Calculated properties

According to r2SCAN+rVV10, C₁₃H₁₄O₄ (P-1, No. 2) has a formation energy from the elements of -0.16 eV atom⁻¹.

According to r²SCAN, MgInGaO₄ (R3m, No. 160) has a formation energy from the elements of -2.25 eV atom⁻¹.

At the r²SCAN level, Zr2AsN (P63/mmc) shows a formation energy from the elements of -1.54 eV atom⁻¹.

At the r²SCAN level, BaAsF₅ (P-1, No. 2) shows a formation energy from the elements of -3.09 eV atom⁻¹.

At the r²SCAN level, EuCm(PO₄)₂ (I-4m2, No. 119) shows a formation energy from the elements of -3.06 eV atom⁻¹.

According to r²SCAN, Ba₂Cu₅Zn₁₂ (R-3m, No. 166) has a formation energy from the elements of -0.13 eV atom⁻¹.

According to r²SCAN, Ta₆Nb₅Al (Immm, No. 71) has a formation energy from the elements of -0.03 eV atom⁻¹.

At the r2SCAN+rVV10 level, Sm(IO₃)₃·2H₂O (P-1, No. 2) shows a formation energy from the elements of -1.11 eV atom⁻¹.